Simulation summary

Crystal	Symmetry	Case	Theory	Remark	Result
Mg4RhPt2	R-3m	-	DFT (r2SCAN)	-	main component V_zz of the EFG tensor at Pt 7.41 ×10²¹ V/m²; EFG asymmetry (Pt) 0.00
Fe2PdAu	P4/mmm	-	r²SCAN + spin-orbit coupling	-	magnetocrystalline anisotropy K 2.12 MJ/m³; magnetic anisotropy ΔE 0.38 meV per magnetic atom; anisotropy field 3.9 T; magnetic hardness parameter 1.20; theoretical (BH)_max 367 kJ/m³
V2Co2Pt	P4/mbm	-	r²SCAN + spin-orbit coupling	-	μ_orb of Co (spins ∥ c) 0.019 μB; Co orbital moment for magnetization along [110] 0.022 μB
Cs3KAu2Sb2	Pm	197Au Mössbauer parameters	r²SCAN+rVV10	-	quadrupole splitting ΔE_Q of Au -5.49 mm/s; main component V_zz of the EFG tensor at Au -51.6 ×10²¹ V/m²; EFG asymmetry (Au) 0.13
Cr6MnFe	P4/mmm	-	r²SCAN + spin-orbit coupling	-	μ_orb of Mn (spins ∥ c) 0.007 μB; m_orb(Mn) for M ∥ a 0.007 μB
ZnSiAsP	Cc	manganese substitutional on zinc (Mn_Zn), growth conditions giving the lowest defect formation energy	r²SCAN with HSE06 band edges	further charges may be stable	formation energy with the Fermi level at midgap 0.26 eV
half-Heusler TaFeSb	-	hole-type charge carriers	HSE06 + spin-orbit coupling	-	Seebeck coefficient (1e+18 cm⁻³ doping, 300 K) 664 μV K⁻¹; Seebeck coefficient (1e+19 cm⁻³ doping, 300 K) 466 μV K⁻¹; Seebeck coefficient (1e+20 cm⁻³ doping, 300 K) 270 μV K⁻¹; Seebeck coefficient (1e+21 cm⁻³ doping, 300 K) 102 μV K⁻¹
W3Rh3Pt2	Pmmm	-	DFT (r2SCAN)	-	main component V_zz of the EFG tensor at Pt -1.89 ×10²¹ V/m²; EFG asymmetry (Pt) 0.08
ScIrGa4	Cmcm	193Ir Mössbauer parameters	DFT (r2SCAN)	-	quadrupole splitting ΔE_Q of Ir 2.22 mm/s; main component V_zz of the EFG tensor at Ir 14.1 ×10²¹ V/m²; EFG asymmetry (Ir) 0.38
Pb2O3 (10-1) with a PbS (110) overlayer	-	-	r²SCAN+rVV10 with HSE06 band edges	this method missed its lab check	conduction band offset of PbS with respect to Pb2O3 0.14 eV
Bi2Se3O10 (110) with a trigonal La2O3 (0001) overlayer	-	-	r²SCAN+rVV10 with HSE06 band edges	this method missed its lab check	conduction band offset of La2O3 with respect to Bi2Se3O10 2.05 eV
Ba2YGaS5	P-1	hole-type charge carriers	HSE06 + spin-orbit coupling	-	maximum power factor divided by relaxation time at 900 K 18 ×10¹⁰ W/(m K² s)